Formula	Space group	Theory	Remark	Result	measured
FeScSb	P63mc	SevenNet-0 (machine-learned potential)	doubtful: it relaxed to a cell whose proportions differ from the given one's by over 8%	C44 37.14 GPa; isotropic Poisson ratio (VRH) 0.336; longitudinal wave speed cL in a polycrystal 4.371 km s⁻¹; transverse elastic wave velocity in the polycrystal 2.170 km s⁻¹; Debye temperature ΘD from the average sound velocity 274.0 K	-
AlTiO3	R-3	DFT-PBEsol	-	ΔHf -2.95 eV per atom	-
brownmillerite Fe2Sr2O5	Pbcm	r2SCAN+rVV10	-	density of states within about 0.4 eV of the Fermi energy 0.173 states/eV per atom; spin polarization near the Fermi level -62.96 %; maximum local spin moment 3.805 μ_B	Fe2Sr2O5 (Pnma): ordered moment 4.5 μB (for Fe, 77 K)
Cs2PdHgBr6	I4/mmm	DFT-HSE06	-	volume 36.6 A^3/atom	-